{"compound": "ordered Mg0.125Zn0.875S0.875Te0.125", "space_group": "P1", "system": "neutral vacant sulfur site (site 3 of 7), 32-atom cell", "method": "r2SCAN", "average outward movement of the atoms coordinating the defect site [Å]": -0.186, "maximum host-atom displacement [Å]": 0.758}
{"compound": "KAl2NbO6", "space_group": "C2/c", "system": "neutral vacant oxygen site (site 2 of 3), 40-atom cell", "method": "r2SCAN", "average outward movement of the atoms coordinating the defect site [Å]": -0.033, "maximum host-atom displacement [Å]": 0.239}